crystal & space group & method & enthalpy of formation [eV/atom] \\
\hline
lutetium tantalate & Cmcm & r2SCAN meta-GGA & -3.34 \\
IrAgRb₂Cl₆ & I4/m & r2SCAN meta-GGA & -1.35 \\